Computed values

LDA predicts that orthorhombic Mn2HgSn intermetallic [Pmmm, no. 47] ((100) in-plane biaxial strain of +1.5%) has a net magnetic moment μ of 0.00 Bohr magnetons per atom.